Simulation summary

Calculations on trigonal RbNiBiF6 (P3, #143) with HSE06 yield a highest spin moment of any atom of 1.794 μB. Calculations on CrB-type VB (Cmcm) (-1.6% uniaxial strain along [010]) with HISS (remark: without LO-TO splitting) yield a top zone-centre optical mode of 814 cm^-1. Calculations on monoclinic Ti2Mo2C3 (C2/m, #12) (biaxial ε_∥ = +2.25%, (001) plane) with HSE06 yield a frequency of the lowest Γ-point optical mode (negative values denote imaginary frequencies) of 181.8 cm^-1. With PET-OMat-S+D3(BJ) (machine-learned potential), we obtain for AlTe (R-3m) (started as C2/m) a V/N of 30.5 Å³/atom. With r2SCAN, we obtain for Ta3W6Ti2Nb (Immm) a frequency of the lowest Γ-point optical mode (negative values denote imaginary frequencies) of 111.5 cm^-1. With r2SCAN, we obtain for stannite Cu2HgGeS4 (I-42m, #121) (remark: doubtful) a lattice thermal conductivity parallel to c (300 K) of 1.379 W/(m·K). With r2SCAN0, we obtain for matlockite-type BaFI (P4/nmm) a calculated direct gap E_g,dir of 6.053 eV. With rMS-RPBEl, we obtain for monoclinic Mg2CdHgZnTe5 (Cm, #8) a calculated direct gap E_g,dir of 1.284 eV. Calculations on trigonal Ga4Al2PSb5 (P3m1, #156) with SevenNet-0 (machine-learned potential) yield a bulk elastic modulus of 45 GPa. With r2SCAN-L, we obtain for WInO4 (P21/c) a calculated band-gap energy of 0.00 eV. Calculations on rhombohedral Hf3S5Se (R3, #146) with r2SCAN+D3(BJ)-ATM+SOC yield a m_h* (harmonic average over directions) of 0.459 m_e. With PBEsol+D3(BJ), we obtain for rhombohedral LuCdPO (R-3m, #166) a m_h* (harmonic average over directions) of 0.399 m_e.